Zr4MnRh3 (space group P4/mmm), (110) surface, 6.8 Å film / r²SCAN / degree of spin polarisation around E_F -24.16 % / max. atomic spin moment m_s 3.691 μ_B